Calculated properties

[r2SCAN+rVV10] In2B4PSb5 (P3m1), +1.5% biaxial strain in the (0001) plane, other dimensions held: theoretical bandgap energy = 0.00 eV